Calculated properties

wolfram (Pm-3n), A15 structure, in tension along [110], other stresses relaxed by r2SCAN -> transverse strain (along [001], at 15% tensile strain) -2.2 %
cobalt monoaluminide (Pm-3m), under a constant hydrostatic tension of 2 GPa, in tension along [111], other stresses relaxed, stress and strain counted from the hydrostatic state by r2SCAN (remark: run without spin, though a magnetic state lies lower at the highest stress) -> transverse strain (perpendicular to the load and to [1-10], at 30% tensile strain) -5.2 %, transverse strain (perpendicular to the load and to [1-10], at 32.5% tensile strain) -5.6 %